Simulation summary

S diffusion along the Σ7 (21-30)[0001] symmetric tilt grain boundary in hcp Ru; DFT-PBEsol (remark: the same calculation in r2SCAN missed its lab check); ΔE for moving the solute from its most stable bulk Ru site to the segregation site (negative = downhill) -2.49 eV